Simulation summary

r2SCAN+rVV10 gives ZrNbMoO6(AsO4) in P42 a density ρ of 4.63 g/cm^3, a signed distance to the hull of all other phases (positive above) of 75 meV/atom and an E_coh per atom of 6.01 eV per atom.
DFT (r2SCAN) gives the (0001) surface of Be2W3O8 in P63mc a surface energy γ of 0.77 J/m^2.
DFT (r2SCAN) predicts that LuInN2 in P3m1 has a volume of 14.6 A^3/atom.
DD-r2SCANH with spin-orbit coupling predicts that Cs4TeI2 in Cmmm has a computed band gap E_g of 3.29 eV.
DFT (r2SCAN) predicts that the (100) surface of Cs3Sc(BO3)2 in P21 has a surface energy γ of 0.32 J/m^2.
DFT (LDA) gives TiNiSb in F-43m a shear modulus of elasticity of 68 GPa and a Young's modulus of elasticity of 177 GPa.
DFT (r2SCAN) predicts that Cs6K4Pd3Pt2C10 in C2/m has a K_0 of 35 GPa.
DFT (r2SCAN) gives Tl8Cd3Zn9Te16 in P2 a shear modulus of elasticity of 9 GPa and a Young's modulus of elasticity of 24 GPa.
DFT (r2SCAN) gives the (112) surface of TaNiGe in Pnma (no spin) a surface energy γ of 2.03 J/m^2.
r2SCAN+U gives IrV3O8 in Pmmm a K_0 of 263 GPa.
r2SCAN+rVV10 gives Al4(P2S6)3 in C2 a lattice thermal conductivity along the a axis at 300 K from the Boltzmann transport equation with r2SCAN of 7.91 W/mK, a κ_L along b at 300 K (r2SCAN, phonon BTE) of 7.92 W/mK, a c-axis lattice thermal conductivity at 300 K from the Boltzmann transport equation with r2SCAN of 2.51 W/mK, a phonon mean free path at 50% cumulative lattice thermal conductivity at 300 K (BTE, r2SCAN) of 81.0 nm, a direction-averaged phonon thermal conductivity of the isotopically pure crystal at 300 K from the Boltzmann transport equation with r2SCAN of 5.96 W/mK and a 4ph scattering rate Γ_4ph normalised by the total rate for heat-carrying modes at 300 K (BTE with r2SCAN force constants) of 3.8 %.
r2SCAN+rVV10 predicts that Sc2HfS5 in C2/m has a volume of 22.0 A^3/atom.
r2SCAN with independent particles and HSE06's gap, where absorption reaches 1 per μm predicts that Hf3Ti7O20 in P2/c (gap: HSE06, wavelength: 589, thickness: 500) (remark: by direct transitions alone, 0.09 eV above the indirect gap) has a photon energy at α = 1 × 10⁴ cm⁻¹ of 4.51 eV.
DFT (r2SCAN) predicts that Li4MgZn12Al12 in I-43m has a shear modulus of elasticity of 41 GPa and a Young's modulus of elasticity of 104 GPa.
DFT (r2SCAN) gives Sc8ZrN6 in R-3 a shear modulus of elasticity of 78 GPa and a Young's modulus of elasticity of 197 GPa.
DFT (PBEsol) gives the (10-11) surface of CrTc2C2 in P63/mmc (no spin) a surface energy γ of 3.46 J/m^2.